First-principles data

compound & case & method & remark & quadrupole coupling C_Q of ¹⁷O [MHz] \\
\hline
a-InGaZnO$_{4}$ & O atom (bonded to 2 In and 2 Ga; 3.29 Å from the defect) at interstitial H (charge -1; as H on metal; nearest metals Ga at 1.8 Å, In at 2.0 Å, Ga at 2.9 Å, In at 2.9 Å and In at 3.0 Å) & HSE06 on r2SCAN geometries & such values missed their lab check; a learned potential made the glass; usually not the lowest form at this charge & 1.74 \\